DFT results

[DFT-LDA] indium gallium aluminum arsenide InGaAlAs3 in P3m1, (11-20) surface plane, 4.1 Å thick film: CBM depth below vacuum = 3.73 eV